Computed values

DD-PBE0 predicts that the O₂ interstitial in amorphous In-Ga oxide with a cation ratio of In:Ga = 1:1 (void-adjacent site whose q = 0 configuration is triplet O₂ with neither O metal-bound) (remark: a learned potential made the glass; not checked against measurements, and a related check on crystals missed; one site in one model) has a transition level ε(2-/0) measured down from the CBM of 0.93 eV, a transition level ε(-/0) measured down from the CBM of 0.95 eV and a transition level ε(2-/-) measured down from the CBM of 0.90 eV. LAK on r2SCAN geometries predicts that an O atom (bonded to 1 In and 2 Ga at 1.83 to 2.11 Å) in amorphous 4:1:1 indium-gallium-zinc oxide (quenched structure 2, no defects) (remark: such values missed their lab check; a learned potential made the glass) has a ¹⁷O NMR quadrupolar coupling parameter C_Q of 3.97 MHz. transition-state theory on optB88-vdW//r2SCAN+rVV10 predicts that the reaction MoCl5 → MoCl4* + Cl* at a full inhibitor layer of trichloro(propyl)silane (bound by Si(nPr)Cl3 + H* → SiC3H7Cl2* + HCl; 2.7 per nm²), less one molecule per cell, on amorphous Al2O3 with 7.2 OH per nm² (1.11 nm² cell, gas at 10 Pa) (remark: not checked against measurements; one patch of a glass that a learned potential made; the product can fall back, so it assumes a further step that takes 1 s; the slab has a lower form; with estimated vibrations) has a log10 of the net rate per site in s⁻¹ at 250 °C, ignoring competing reactions of -8.3, a log10 of the net rate per site in s⁻¹ at 400 °C, ignoring competing reactions of -9.4 and a log10 of the net rate per site in s⁻¹ at 550 °C, ignoring competing reactions of -10.2. r2SCAN+rVV10 gives the (11-20) 180° domain wall in wurtzite CdSe (armchair inversion domain wall, biaxial strain of -3% normal to the polar axis) a mean bond distance around Cd atoms in the domain interior of 2.617 Å, a mean Cd bond length at the domain wall of 2.616 Å and an average Cd bond length in the activated state for wall propagation of 2.607 Å. B2GP-PLYP-D3(BJ)//ωB97X-D3(BJ) gives the gas-phase ion-pair dissociation e⁻ + RuOF → RuO⁺ + F⁻ + e⁻ (remark: not checked against measurements; a ground state's spin is unsure; spin-contaminated) a thermochemical threshold at 0 K of 9.75 eV. hybrid DFT (HSE06) predicts that Sr-doped wurtzite ZnO with Sr on 8.33% of cation sites (no applied stress, one SQS realization with cell contents Zn₄₄Sr₄O₄₈, uniformly poled (one domain)) (remark: the same calculation in r2SCAN+rVV10 missed its lab check) has a d33 piezoelectric coefficient of 12.7 pm/V, a d31 piezoelectric coefficient of -6.0 pm/V, a d15 piezoelectric coefficient of -10.7 pm/V and a d33,f piezo coefficient of a clamped thin film (c-axis direction) of 6.42 pm/V. r2SCAN+rVV10 predicts that Ce-doped polar orthorhombic HfO₂ (Pca2₁) with Ce on 9.38% of cation sites (zero external stress, one Hf₂₉Ce₃O₆₄ SQS supercell, one domain, index 1 for the long axis and 3 for the polar axis, pointing along P relative to fluorite) has a clamped-ion piezoelectric stress constant e33 of 0.62 C/m2, an internal-strain contribution to the piezoelectric constant e33 of -2.17 C/m2 and an elastic constant C33 without internal-strain relaxation of 441 GPa. DFT-LDA predicts that ZnO with 16.7% cation-site Mg doping in the layered-hexagonal (h-BN-type) phase, layers held planar (-2% biaxial strain relative to the wurtzite phase's (0001) plane, one Zn₄₀Mg₈O₄₈ SQS cell) (remark: not checked against measurements) has a film energy relative to the wurtzite-type film of 346.1 meV per formula unit. DFT (r2SCAN) gives the Cu impurity in the bcc-Mo Σ3(110) twist GB (replacing the most tightly squeezed molybdenum atom, one solute atom for every 0.84 nm²) (remark: this method missed its lab check) a ΔE_seg (bulk Mo substitutional reference, negative = exothermic segregation) of 0.08 eV. scalar-relativistic r2SCAN gives the Ne + I system (two neutral atoms in free space) (lowest-energy electronic state found) a HOMO eigenvalue at an interatomic distance of 1.1 Å of -3.86 eV, a HOMO eigenvalue at an interatomic distance of 1.2 Å of -3.84 eV, a HOMO eigenvalue at an interatomic distance of 1.3 Å of -3.86 eV, a HOMO eigenvalue at an interatomic distance of 1.4 Å of -3.95 eV, a HOMO eigenvalue at an interatomic distance of 1.5 Å of -4.17 eV and a HOMO eigenvalue at an interatomic distance of 1.6 Å of -4.53 eV. DFT-LDA predicts that a rutile-type TiO₂–SnO₂ superlattice with (100) interfaces (1 and 3 cation planes in turn, stress-free, space group P2, the ideal rutile cell's axes, single domain at 0 K and fixed strain) (remark: the same calculation in r2SCAN+rVV10 missed its lab check; undoped rutile TiO2 comes out much too soft) has a mean out-of-plane relative permittivity over a field sweep of ±1 MV cm⁻¹ of 15.6, an induced polarization perpendicular to the layers at E = 1 MV/cm of 1.29 μC cm⁻² and a stored energy density ∫E dP from 0 to 1 MV/cm normal to the layers of 0.65 J/cm³. hybrid DFT (HSE06) gives interstitial C near the interface of SiO2 on the polar faces of 4H-SiC (2.1 Å into the amorphous SiO2 from interface 1, the Si face, (0001), of 4H-SiC against SiO2, bonded to 1 O at charge +2, bonded to 1 H + 1 O + 1 Si at charge -1) (remark: one site in one model; the defect moves or rebonds away from this site; this method missed its lab check) a C-13 Fermi contact hyperfine constant A_iso of the most spin-polarized atom, charge state +1 of 255.1 MHz. ωB97M-V without VV10//ωB97X-D3(BJ) predicts that gaseous TeO2 (name: tellurium dioxide) has a dipole moment of 4.24 D. r2SCAN ΔSCF on r2SCAN+rVV10 geometries gives a Cl atom (bonded to Hf; accepting an H bond from N; one of 3 alike) of intact adsorbed HfCl4 on β-Si3N4(0001) with 6.0 NH2 and 6.0 NH per nm² (coverage 0.67 per nm²) (remark: its lab check passed, but had no case like this) a BE(Cl 2p3/2) relative to E_vac of the surface prior to adsorption (single-line experimental calibration) of 203.51 eV. HISS predicts that trivalent Si center back-bonded to two N atoms and one O atom near the Si(001)/Si₂N₂O interface (3.4 Å into the amorphous Si2N2O from interface 2, total charge 0, reaction: Si-F + H2O → Si-OH + HF) (remark: one path at one site in one model; the end differs between HSE06 and r2SCAN; not checked against measurements) has an activation energy of the reverse reaction of 1.41 eV and an EFS − EIS of 0.22 eV. a mean-field microkinetic model on rev-vdW-DF2 (worse than guessing on published processes) gives CoSi₂ ALD (thermal, substrate: Si-terminated CoSi₂(111), pulse 1: Co(N,N'-dimethylacetamidinate)2, pulse 2: SiH₃N(CH₃)₂) (doses: 10 Pa for 2 s then 100 Pa for 10 s, with 5 s purges, Me-amd: N,N'-dimethylacetamidinate) (remark: this model missed its lab check; growth from the precursor alone may be false; the precursor already loosens a ligand as it lands; the model has no sink for the precursor's carbon, so any that stays limits growth; no sign that the precursor is stable; rests on which adsorbates are assumed to crowd each other; the precursor may go on decomposing, so the real window may end far lower; the film may be impure; a dose's limit may be the assumed depth at some temperatures) an ALD process window, max. temperature (50–400 °C scanned) of 300 °C. LC-ωPBE-D3(BJ)/SMD//B3LYP-D4 predicts that the aqueous cleavage of the Si-F bond of Si(OH)3-F by water (helped by F⁻) (3 additional explicit H₂O, etchant at 1 mol L⁻¹, associative reaction path) (remark: this method missed its lab check; the change with temperature is unreliable) has a decadic logarithm of the Eyring–Polanyi rate per bond in s⁻¹ at 80 °C with etchant at 1 mol dm⁻³ of 2.7. HISS predicts that a Ga self-interstitial (Gaᵢ) in Ga1 N1 (total magnetic moment 0 μB for q = +3 and 1 μB for q = +2) (remark: such values missed their lab check) has a PL band width W(0 K) for electron capture by the +3 state of 0.44 eV and a luminescence band width at 0 K for capture of a hole by the defect with charge +2 of 0.42 eV. DFT-LDA predicts that an antiparallel bilayer van der Waals heterostructure of PtSe₂ on HfSe₂ switching from the AbC AcB to the AbC BaC state by sliding (stacking notation starts at the bottom, capitals mark anions, common in-plane lattice imposed on the layers) (remark: not checked against measurements; the LDA lacks long-range dispersion) has an interlayer binding energy (in AbC AcB stacking) of 13.75 meV/Å². r2SCAN+rVV10 gives the etch step H(g) → H (on the site's own Si), with the surface's Si-Si (the named bond) parted, which frees SiH2(OH)2 (the first reaction of H• near the Si-Si back bond of (*Si)SiH(OH)2) on (111) surface of silicon with one H atop every top-layer Si atom (cell area 1.15 nm²) a r(Si-H) at the TS, bond formed of 1.82 Å and a lower bound on the imaginary-mode wavenumber of the transition state of 371 cm^-1. DFT (r2SCAN) gives a Pd monovacancy (V_Pd) in Pd1 Si1 in Pnma (remark: this method missed its lab check on diffusion in compounds) an effective defect formation energy in the stoichiometric compound at 300 °C of 0.81 eV. HISS gives O_i defect in amorphous In-Ga-Zn oxide, cation ratio In:Ga:Zn = 2:1:1 (at a site where it rests at charge 0 as a peroxide ion, with O bonded to Ga at 1.87 Å, In at 2.22 Å, and O bonded to Zn at 2.12 Å, In at 2.13 Å, In at 2.50 Å, Fermi level at the conduction band minimum, against ½O2) (remark: a learned potential made the glass; not checked against measurements, and a related check on crystals missed; a single hole may be bound too weakly; one site in one model; includes a lasting rearrangement of the glass) a formation energy in charge state -1 of 0.11 eV. hybrid DFT (HSE06) predicts that Ti-site S in free-standing TiS₃ single layer (remark: not checked against measurements) has a formation energy when neutral (from α-S and hcp Ti) of 6.75 eV, a neutral defect formation energy (Ti-rich) of 8.24 eV and a neutral defect formation energy (S-rich) of 2.26 eV. LC-ωPBE-D3(BJ)/SMD//B3LYP-D4 predicts that hydrolysis of the Si–O bond in the SiO₂ cluster model Si(OH)₃-OSi(OH)₃ by H2O in aqueous solution (model with 2 extra explicit waters, reacting associatively in pure water) (remark: this method missed its lab check) has an effective activation Gibbs energy at 25 °C (maximum rise above the lowest preceding minimum, reactants included) of 89.4 kJ mol⁻¹ and a log10 of the Eyring rate constant per bond (s⁻¹) in pure water at 25 °C of -2.9.